OFR2 gives PdZn3N [Pm-3m] an average volume per atom of 13.1 Å³/atom.
rVV10 gives CrCu3 [Pm-3m] (remark: not the ground state) a bulk modulus of 124 GPa.
TM predicts that Ti2AlC [R-3m] has an E_form of -0.72 eV/atom.
LAK gives Ta4CSb2P [P-3m1] a DOS within ~0.2 eV of EF of 0.450 states/eV per atom.
DFT-r2SCAN gives Nb2TiSiC4 [P3m1] (+2.4% axial strain in the [11-20] direction) a unit-cell parameter a of 3.351 angstrom, a unit-cell parameter c of 10.55 angstrom, a crystal density of 4.953 g cm⁻³, a mean nearest-neighbor separation of 1.994 angstrom, a minimum distance from Nb to its nearest neighbors of 2.057 angstrom and a maximum distance from Nb to its first-shell neighbors of 2.099 angstrom.
HISS gives Sc2Ga2AlAs5 [I-4m2] an average volume per atom of 24.9 Å³/atom.
PET-OMat-S (machine-learned potential) predicts that SiGeN2O [P1] ((001) plane strained biaxially by +1.5%) has a lowest zone-centre optic mode frequency (negative when imaginary) of 146.1 cm-1.
DFT-r2SCAN predicts that VPd2Pt [P4/mmm] ((100) plane strained biaxially by -0.8%) has a DOS within ~0.2 eV of EF of 0.856 states/eV per atom, an average Fermi velocity of 2.905 10⁵ m/s, an electron spin polarization in an energy window around EF of 67.95 %, a largest local magnetic moment (spin contribution) of 1.700 μ_B, an E(ε) − E(0) of 1.781 meV atom⁻¹ and an avg. in-plane stress (+ = tension) of -2.390 GPa.
DFT-PBEsol predicts that Cd2Pb2S3Se [Pmm2] has a lowest zone-centre optic mode frequency (negative when imaginary) of -39.88 cm-1.
HISS predicts that SrZn2AlGe [I4mm] has a DOS within ~0.2 eV of EF of 0.184 states/eV per atom.
DFT-PBEsol gives ordered AlAs0.5Sb0.5 [Pmm2] a longitudinal sound speed in the polycrystalline material of 5.136 km s⁻¹, an aggregate shear-wave velocity VS of 2.881 km s⁻¹ and a Debye temperature from elastic wave velocities of 322.3 K.
WC predicts that chalcopyrite ZnSiN2 has an electron band mass of 0.35 m0.
WC predicts that K4InI4Br [Cm] (remark: doubtful: it includes the strain energy of another functional's geometry) has an E_form of -1.43 eV/atom.
DFT-r2SCAN gives Cu2AlBiO6 [R3] an E_form of -1.30 eV/atom.
DFT-PBEsol predicts that Cs2TiF6 [Fm-3m] has a median energy of optical excitations of 11.77 eV.
DFT-PBEsol predicts that ordered Sn0.75Ge0.25O2 [P-4m2] (under 2.5 GPa) has a static relative permittivity of 14.0.